DFT results

| compound | space group | method | formation energy [eV per atom] |
|---|---|---|---|
| Cu4TaO4 | P2/c | r²SCAN | -1.37 |
| rhombohedral Be6C2MgN2 | R-3m, no. 166 | r²SCAN | -0.70 |
| monoclinic IrO7Ru2 | Cc, no. 9 | r2SCAN+rVV10 | -1.02 |
| monoclinic AuGaO5Pd2 | Pm, no. 6 | r²SCAN | -0.84 |
| Ir2O3F | Amm2 | r²SCAN | -0.92 |
| SrZnO | P4/nmm | r²SCAN | -1.90 |
| VGaSi2 | P4/nmm | r²SCAN | -0.14 |
| rhombohedral Co3Pd9ScTi3 | R-3m, no. 166 | r²SCAN | -0.55 |
| monoclinic O5SrTeTi | Pc, no. 7 | r²SCAN | -2.52 |
| cubic B3Ga7 | Im-3, no. 204 | r²SCAN | 0.24 |
| orthorhombic Ge5Pt3 | Pnma, no. 62 | r²SCAN | -0.25 |
| monoclinic MoPt2Ti | P21/m, no. 11 | r²SCAN | -0.61 |